r2SCAN+rVV10 run on MgSO3·5H2O (P-1) finished: shear elastic modulus = 14 GPa, E = 37 GPa
r2SCAN+U run on CuAlO(AsO4) (Pnma) finished: bulk modulus B = 115 GPa
HSE06 run on ScClF6 (Cmcm) finished: computed VBM–CBM gap = 5.41 eV
r2SCAN+U run on SrCo3O6 (C2) finished: E_f = -1.62 eV per atom